Calculated properties

pristine (-111) facet of m-ZrO2, surface Zr atom (bonded to 6 O, and to N of the adsorbate; 1.1 Å below the adsorbate-free surface's top heavy atom) beside intact adsorbed aniline, surface coverage 0.75 nm⁻² by r2SCAN ΔSCF on r2SCAN+rVV10 geometries (remark: its lab check passed, but had no case like this; less sure for a transition metal in a compound) → Zr 3d5/2 chemical shift referenced to the substrate's own Zr 3d5/2 line 0.09 eV, Zr 3d5/2 XPS shift due to initial-state effects, measured from the substrate's own peak 0.10 eV, ΔBE_final(Zr 3d5/2) vs. substrate peak -0.01 eV